According to r2SCAN, a neutral O vacancy in InAl(BO3)2 (R32) (O-rich) has a defect formation enthalpy ΔHf of 5.61 eV.